Computed values

DFT-HSE06 run on B4 OZn, silver replacing zinc paired with sodium replacing zinc, charge -1, spin 1/2, about Cs symmetry, nucleus: Ag with 4 O at 2.02 to 2.26 Å, part of the defect and with the most spin (remark: transition-metal guests' couplings missed their lab check; sensitive to the k-mesh; rough, as it's sensitive to the k-mesh; the orbital term is left out, and may be large) finished: principal value of A(¹⁰⁷Ag) closest to zero = -37.2 MHz, intermediate-magnitude principal value of the ¹⁰⁷Ag hyperfine tensor = 46.1 MHz, largest-magnitude principal value of the ¹⁰⁷Ag hyperfine tensor = 54.3 MHz, core-polarisation contribution to A_iso(Ag-107) = 15.2 MHz